Computed values

Task: estimate the r²SCAN-D4/SMD//B3LYP-D4 result for the oxidation of the Si–Ge bond in the SiGe cluster model Si(GeH₃)₂F-GeH₃ by H₂O₂ in aqueous solution (with 3 extra water molecules treated explicitly, 1 mol L⁻¹ etchant, oxidation via a multistep mechanism) (remark: this method missed its lab check; in ωB97M-V/SMD it lies below a neighboring minimum, so is no barrier from that side).
Answer: Gibbs free energy of the first transition state (Si-O bond formation and H transfer) relative to the separated reactants at 25 °C 38.4 kJ mol⁻¹

Task: estimate the PBE0-D3(BJ)/SMD//B3LYP-D4 result for the aqueous cleavage of the Si-H bond of Si(SiH3)(CH3)(OH)-H (a cluster model of silicon with carbon) by F⁻ (extra explicit waters: 3, etchant: 1 M, mechanism: associative) (remark: this method missed its lab check; in ωB97M-V/SMD it lies below a neighboring minimum, so is no barrier from that side).
Answer: Gibbs free energy change at 25 °C from the separated reactants to transition state 1 (Si-F bond-forming step) 50.5 kJ mol⁻¹ and G(TS3, H transfer) − G(isolated reactants) at 25 °C 61.8 kJ mol⁻¹